W2Cr3Si [Amm2] by LDA → density of states within about 0.2 eV of the Fermi level 0.694 states/eV per atom